DFT results

## Ba3Ca, slab model of the (110) surface, ≈14 Å thick, Ba → Sr substitution at the outermost Ba sites
DFT (r2SCAN) results
D(E) averaged from about 0.2 eV below to about 0.2 eV above EF: 1.414 states/eV per atom

## Ti2TaBi, (110) film, about 12 Å thick, with P for the outermost Bi
hybrid DFT (HSE06) results
D(E) averaged from about 0.2 eV below to about 0.2 eV above EF: 0.571 states/eV per atom

## MnCu4S5 in I-4, (100) surface, 4.0 Å film
DFT (r2SCAN) results
D(E) averaged from about 0.2 eV below to about 0.2 eV above EF: 0.412 states/eV per atom
spin polarization near EF: 0.99 %
largest atomic spin magnetic moment: 2.668 μB

## tetragonal CeCoSb2 in P4/nmm, #129
DFT (r2SCAN) results
D(E) averaged from about 0.2 eV below to about 0.2 eV above EF: 1.200 states/eV per atom
spin polarization near EF: 43.49 %
largest atomic spin magnetic moment: 1.339 μB

## Sr2Sn2Bi, slab model of the (110) surface, ≈9-Å-thick layer with the outermost Sn substituted by Ge, indices in the ordered crystal's lattice basis
DFT (r2SCAN) results
remark: doubtful
D(E) averaged from about 0.2 eV below to about 0.2 eV above EF: 0.653 states/eV per atom

## tetragonal MgAu2Bi in P4/mmm, #123, (110)-oriented surface, 7.3 Å slab
PBEsol+D3 results
D(E) averaged from about 0.2 eV below to about 0.2 eV above EF: 0.373 states/eV per atom

## BaPd2Ge in P63/mmc, (11-20) surface, 6.6 Å film
DFT (PBEsol) results
D(E) averaged from about 0.2 eV below to about 0.2 eV above EF: 0.682 states/eV per atom

## Zr3RhN in Cmcm, (110) surface, 12.5 Å film
MGGAC results
D(E) averaged from about 0.2 eV below to about 0.2 eV above EF: 0.673 states/eV per atom

## hexagonal CrRu2 in P63/mmc, #194, (10-10)-oriented surface, 7.1 Å slab
DFT-LDA results
D(E) averaged from about 0.2 eV below to about 0.2 eV above EF: 1.189 states/eV per atom
spin polarization near EF: 25.82 %
largest atomic spin magnetic moment: 2.017 μB

## rhombohedral PdCu2Sn4 in R-3m, #166, (10-11)-oriented surface, 3.7 Å slab
DFT (r2SCAN) results
D(E) averaged from about 0.2 eV below to about 0.2 eV above EF: 0.371 states/eV per atom

## orthorhombic Ca3Zn in Pnma, #62, (010)-oriented surface, 14.9 Å slab
DFT (PBEsol) results
D(E) averaged from about 0.2 eV below to about 0.2 eV above EF: 1.128 states/eV per atom

## Y2CuGa, (110) film, about 7 Å thick, with Au for the outermost Ga
DFT (r2SCAN) results
D(E) averaged from about 0.2 eV below to about 0.2 eV above EF: 0.758 states/eV per atom

## tetragonal BaCaSb in P4/nmm, #129, (100)-oriented surface, 7.4 Å slab
r2SCAN+D3(BJ)+SOC results
D(E) averaged from about 0.2 eV below to about 0.2 eV above EF: 0.971 states/eV per atom

## tetragonal Ag2Cu3 in P4/mmm, #123, (100)-oriented surface, 6.9 Å slab
HISS results
D(E) averaged from about 0.2 eV below to about 0.2 eV above EF: 0.206 states/eV per atom

## LiSnS2 in R-3m, (10-10) surface, 5.4 Å film
r2SCAN+D3(BJ)-ATM results
D(E) averaged from about 0.2 eV below to about 0.2 eV above EF: 0.103 states/eV per atom

## Fe2Pt5Ni3 in P4/mmm
DFT (r2SCAN) results
D(E) averaged from about 0.2 eV below to about 0.2 eV above EF: 0.929 states/eV per atom
spin polarization near EF: -65.96 %
largest atomic spin magnetic moment: 3.311 μB

## tetragonal Mg2TiAu3 in P4/mmm, #123
r2SCAN+D3(BJ)-ATM results
D(E) averaged from about 0.2 eV below to about 0.2 eV above EF: 0.464 states/eV per atom
spin polarization near EF: 15.35 %
largest atomic spin magnetic moment: 0.938 μB

## tetragonal CaCuPtGe2 in I-4m2, #119, (100)-oriented surface, 8.4 Å slab
HSE12+SOC results
D(E) averaged from about 0.2 eV below to about 0.2 eV above EF: 0.304 states/eV per atom

## HfTiMoNi in P4mm, (110) surface, 9.0 Å film
hybrid DFT (HSE06) results
D(E) averaged from about 0.2 eV below to about 0.2 eV above EF: 0.672 states/eV per atom

## tetragonal Ni8Te in I4/mmm, #139, (001)-oriented surface, 7.2 Å slab
DFT-LDA results
D(E) averaged from about 0.2 eV below to about 0.2 eV above EF: 1.625 states/eV per atom
spin polarization near EF: -57.55 %
largest atomic spin magnetic moment: 0.437 μB

## monoclinic Ca3Pd2As4 in C2/m, #12, (001)-oriented surface, 16.1 Å slab
r2SCAN+SOC results
D(E) averaged from about 0.2 eV below to about 0.2 eV above EF: 0.443 states/eV per atom

## monoclinic IrCu in C2/m, #12, (100)-oriented surface, 10.7 Å slab
DFT (PBEsol) results
D(E) averaged from about 0.2 eV below to about 0.2 eV above EF: 1.258 states/eV per atom

## tetragonal WMo2Cr in P4mm, #99, (110)-oriented surface, 4.3 Å slab
DFT (PBEsol) results
D(E) averaged from about 0.2 eV below to about 0.2 eV above EF: 1.157 states/eV per atom

## VNi2Zn in P4/mmm
DFT (r2SCAN) results
D(E) averaged from about 0.2 eV below to about 0.2 eV above EF: 0.617 states/eV per atom
average electron speed at the Fermi level: 3.957 10⁵ m/s